DFT-r2SCAN run on NiPd₂ (space group Pnma, orthorhombic) finished: maximum atomic magnetic moment μ_max = 1.15 Bohr magnetons, spontaneous magnetization = 0.46 T, absolute spin polarisation at the Fermi level = 63 %, energetic preference for ferromagnetism over the lowest-lying alternative ordering = 35 meV per magnetic atom
r²SCAN+U run on Ni2FeF7 (space group P-1) finished: maximum atomic magnetic moment μ_max = 4.07 Bohr magnetons, spontaneous magnetization = 0.08 T, energetic preference for ferromagnetism over the lowest-lying alternative ordering = -54 meV per magnetic atom